Calculated properties

Crystal, Space group, Case, Functional, Remark, Result, experiment
silicon carbide (SiC), "I-4m2, no. 119", "P substitutional on C, biaxial ε∥ = +1% on (001), doping level 1/16", mBJ, doubtful, net spin moment of the cell 0.336 μB; largest spin moment on one atom 0.003 μB, -
B1 magnesium sulphide(110) surface, -, 5.5 Å slab, r2SCAN+D3(BJ), -, electron affinity 3.56 eV, -
ZrTi3O8, Pm, "neutral Ti vacancy (site 2 of 3), 24-atom cell, from the pure elements", GGA-PBEsol, -, defect formation energy 13.85 eV, -
K3BiO3, P213, "Pb substituting for Bi, 1 in 4", mBJ, -, net spin moment of the cell 1 μB; largest spin moment on one atom 0.256 μB, -
TiHfCN, "P4/mmm, no. 123", -, r²SCAN, -, theoretical band gap 0.00 eV, -
Ta3WMo2, "Amm2, no. 38", -, r²SCAN, -, density of states within about 0.4 eV of the Fermi level 0.664 states/eV per atom, -
Li2NbBiO6, R-3, -, MACE-MPA-0 (machine-learned potential), -, energy of formation -1.97 eV/atom, -
MoCr2Si6(001) surface, "C222, no. 21", 19.3 Å slab, PBE+rVV10L, doubtful: it includes the strain energy of another functional's geometry, surface energy 2.23 J/m2, -
ordered In0.5Ga0.5Se, "P63mc, no. 186", "nanosheet, 1 monolayer", HSE06@PBE, -, theoretical smallest direct gap 2.424 eV, -
aluminium hydride (AlH3), "Pnnm, no. 58", "(001) face, 8.6 Å slab", PET-OMAD-S (machine-learned potential), -, surface energy 0.91 J/m2, -
AuIn4(110) surface, "Ccce, no. 68", 8.6 Å slab, GGA-PBE, -, mean distance to the nearest neighbour 2.835 Å; distance between the film's outermost nuclei 7.464 Å; shortest distance between two atoms 2.811 Å, -
Co3Si(0001) surface, "P63/mmc, no. 194", 3.9 Å slab, r2SCAN+rVV10, -, surface energy 2.70 J/m2, -
NbMoSe4, -, nanosheet, DFT-LDA, -, work function 5.74 eV, -
β-YDS(110) surface, -, 16.3 Å slab, GGA-PBE, -, surface energy 0.92 J/m2, -
gamma-cuprous iodide(110) surface, "F-43m, no. 216", 14.8 Å slab, GGA-PBEsol, -, surface energy 0.16 J/m2, -
C49 zirconium disilicide(001) surface, -, 11.0 Å slab, PBE+rVV10L, -, work function 4.31 eV, ZrSi2 (Cmcm): work function = 4.1 eV
Pt3ZnSO5, Pm, -, r²SCAN, doubtful: it includes the strain energy of another functional's geometry, energy of mixing from Pt3ZnO6 and Pt3ZnS6 in the Cmmm structure 34.00 meV/atom, -
MgVPBr, "P4/mmm, no. 123", "neutral P-site vacancy, 32-atom cell, chemical potentials of the pure elements", PW91, doubtful: it includes the strain energy of another functional's geometry, defect formation energy 2.09 eV, -
NbW3S8, "Pmm2, no. 25", "As substitutional on S (site 3 of 4), on 1 of 16 sublattice sites", PBE+D3(BJ), doubtful, density of states within about 0.4 eV of the Fermi level 0.347 states/eV per atom, -
stannite CCdTS, "I-42m, no. 121", "neutral Cd-on-S antisite, 32-atom cell, chemical potentials of the pure elements", r2SCAN+rVV10, -, defect formation energy 2.73 eV, -
CaGeSi, "R3m, no. 160", -, GGA-PBE, -, elastic constant C13 23.35 GPa; elastic constant C33 118.5 GPa; elastic constant C44 40.11 GPa; Poisson's ratio (Hill average) 0.196; longitudinal speed of sound in a polycrystal 5.815 km/s; transverse speed of sound in a polycrystal 3.576 km/s, -
molybdenum tetraboride (MoB4), "Immm, no. 71", "(110) face, 5.1 Å slab", GGA-PBE, -, work function 4.93 eV, -
CoPt(001) surface, "P2/m, no. 10", 6.5 Å slab, GGA-PBEsol, -, net moment 1.14 μB/atom, -
PbSnBr4, "C2/m, no. 12", "nanosheet, N = 2 layers", HSE06@PBE, -, electron affinity 4.02 eV, -
SnPS3, "Pc, no. 7", "neutral Sn-site vacancy (9-fold site), 40-atom cell, chemical potentials of the pure elements", GGA-PBE, -, defect formation energy 2.39 eV, -
ordered GaSe0.25S0.75, "Cm, no. 8", "nanosheet, N = 3 layers", r2SCAN+rVV10, doubtful, ionization energy 6.00 eV, -
In5AlN6, P31m, -, PET-OMAD-S (machine-learned potential), -, energy of formation -0.25 eV/atom, -
α-Ta2C, P-3m1, "neutral C interstitial, under -1.5% of biaxial strain in the (0001) plane, 27-atom cell, C-rich", r²SCAN, doubtful: it includes the strain energy of another functional's geometry, defect formation energy -0.16 eV, -
BiTaS4, "Cm, no. 8", "nanosheet, 1 monolayer", r²SCAN, doubtful: it includes the strain energy of another functional's geometry, energy of formation -0.60 eV/atom, -
Fe2CoNi, "Pmmm, no. 47", -, EAM (force field), -, volume 11.4 Å³/atom, -
ordered WS1.5Se0.5, "Pm, no. 6", "nanosheet, N = 2 layers", vdW-DF-cx, doubtful, electron affinity 3.86 eV, -
zinc tungstate (ZnWO4), "F-43m, no. 216", "vanadium substitutional on W, 25% V doping", GGA-PBEsol, -, net spin moment of the cell 1 μB; largest spin moment on one atom 0.198 μB, -